Calculations on Al-site Zn paired with Al-site Ti in wurtzite AlN (P6₃mc) (charge +1, spin 1/2, about Cs symmetry, nucleus: N with 4 Al at 1.89 to 1.90 Å, 2.93 Å from the atom with the most spin, mean of 2 alike) with r2SCAN on HSE06 geometries yield an e²Qq/h (¹⁴N) of 0.30 MHz and a spin-up minus spin-down electron count in the atom's Voronoi cell of 0.047 electrons.